Calculated properties

crystal & space group & case & method & electron effective mass [electron masses] \\
\hline
3R-tungsten disulphide & R3m, #160 & freestanding sheet, 3 layers thick & PBE+D3(BJ) & 0.64 \\
Si3GeAs4O2 & P1, #1 & - & PBE+D3 & 0.32 \\
InAlO3 (indium aluminum oxide) & R-3c, #167 & - & LAK & 0.30 \\
In2TeSe & P63mc, #186 & freestanding sheet, 1 monolayer & LDA+SOC & 0.17 \\